First-principles data

Within r2SCAN, Ca3GaN [Pm-3m] is found to have a CIELAB lightness L* of 55, a colour parameter a* of -1, a CIELAB b* (+ yellow, − blue) of 14 and a C*ab of 14.